1. W$_4$Re in R$\bar{3}$m, No. 166: GGA-PBE calculated band gap 0.00 eV
2. 4H-silicon carbide, started as P63mc: HSEsol calculated band gap 3.10 eV; vs experimental value: band gap 3.2 eV (4H, 300 K)
3. rock-salt AgCl in Fm-3m, +1.6% uniaxial strain along [001], other dimensions held: GGA-PBE calculated band gap 0.88 eV; vs experimental value: unstrained AgCl (NaCl structure, Fm-3m): band gap 3.25 eV (indirect, at low temperature)
4. Cd3ZnSe4 in P-43m, on the lattice of Cd3ZnS4: B3LYP calculated band gap 2.26 eV